Simulation summary

r2SCAN run on orthorhombic Y4CuSn8 (Pmm2, No. 25) finished: D(E_F) = 0.36 per eV per atom
r2SCAN run on SrPt5As2 (Immm) finished: D(E_F) = 0.67 per eV per atom
r2SCAN run on SrPdCuSn2 (I-4m2) finished: D(E_F) = 0.45 per eV per atom
r2SCAN run on TaAgAl (P21/m) finished: D(E_F) = 0.46 per eV per atom
r2SCAN run on monoclinic Ti3Se4 (C2/m, No. 12) finished: D(E_F) = 0.40 per eV per atom
r2SCAN run on tetragonal La2RuRh3Si4 (P-4m2, No. 115) finished: D(E_F) = 0.37 per eV per atom
r2SCAN run on Ti6Ga2C (P4/mmm) finished: D(E_F) = 0.70 per eV per atom
r2SCAN run on tetragonal Ca2PdSi2 (P4/mbm, No. 127) finished: D(E_F) = 0.22 per eV per atom
r2SCAN run on orthorhombic Ni2RhCu5 (Pbam, No. 55) finished: D(E_F) = 0.67 per eV per atom
r2SCAN run on hexagonal Nb4AlC2S (P-6m2, No. 187) finished: D(E_F) = 0.29 per eV per atom
r2SCAN run on tetragonal SrZn2Ge2 (P4/nmm, No. 129) finished: D(E_F) = 0.22 per eV per atom
r2SCAN run on orthorhombic La5Co2In (Immm, No. 71) finished: D(E_F) = 1.02 per eV per atom
r2SCAN+rVV10 run on La3GeS2 (P-3m1) finished: D(E_F) = 0.40 per eV per atom
r2SCAN run on orthorhombic LaMnNi4 (Cmmm, No. 65) finished: D(E_F) = 0.63 per eV per atom
r2SCAN run on tetragonal Pd5AuSi (P4/mmm, No. 123) finished: D(E_F) = 0.34 per eV per atom
r2SCAN run on orthorhombic MgAu2Al2 (Pmmn, No. 59) finished: D(E_F) = 0.27 per eV per atom
r2SCAN run on orthorhombic Ca4Au3Al (Pmm2, No. 25) finished: D(E_F) = 0.64 per eV per atom
r2SCAN run on cubic ScHfCo4 (F-43m, No. 216) finished: D(E_F) = 0.92 per eV per atom
r2SCAN run on tetragonal VPt5P (P4/mmm, No. 123) finished: D(E_F) = 0.42 per eV per atom
r2SCAN run on orthorhombic Sc2RhPdGa4 (Amm2, No. 38) finished: D(E_F) = 0.51 per eV per atom
r2SCAN run on RhZn (Pm-3m) finished: D(E_F) = 0.47 per eV per atom
r2SCAN run on cubic YCu6O8Cl (Fm-3m, No. 225) finished: D(E_F) = 0.11 per eV per atom
r2SCAN run on monoclinic BaMg9Al3 (C2/m, No. 12) finished: D(E_F) = 0.33 per eV per atom
r2SCAN+rVV10 run on orthorhombic La2GeTe (Pmmn, No. 59) finished: D(E_F) = 0.094 per eV per atom
r2SCAN run on rhombohedral Cu2Au2Zn3 (R-3m, No. 166) finished: D(E_F) = 0.25 per eV per atom
r2SCAN run on cubic Zr4Ru7Ge6 (Im-3m, No. 229) finished: D(E_F) = 0.24 per eV per atom
r2SCAN run on rhombohedral Hf3VZn8 (R3m, No. 160) finished: D(E_F) = 0.32 per eV per atom
r2SCAN run on tetragonal Sc2MgIr4Ga (P4/mmm, No. 123) finished: D(E_F) = 0.31 per eV per atom
r2SCAN run on hexagonal Zr3Rh2AuZn3 (P-62m, No. 189) finished: D(E_F) = 0.64 per eV per atom
r2SCAN+rVV10 run on orthorhombic InBi5 (Cmmm, No. 65) finished: D(E_F) = 0.58 per eV per atom
r2SCAN run on orthorhombic ScHfCu10 (Pmmm, No. 47) finished: D(E_F) = 0.66 per eV per atom
r2SCAN run on monoclinic ordered MgTa0.5Nb0.5N2 (P2/m, No. 10) finished: D(E_F) = 0.28 per eV per atom